Computed values

Q: What does DD-PBE0 on HSE06 geometries give for the point defect Pt$_{\mathrm{Zn}}$ in zincite (zinc monoxide) (charge -1, spin 1/2, about Cs symmetry, nucleus: Pt with 3 O at 2.04 to 2.29 Å and 2 Zn at 2.67 to 2.68 Å, part of the defect and with the most spin) (remark: transition-metal guests' couplings missed their lab check; the orbital term is left out, and may be large)?
A: The axial component (A$_∥$ − A$_{iso}$)/2 of the ¹⁹⁵Pt hyperfine tensor is -186 MHz.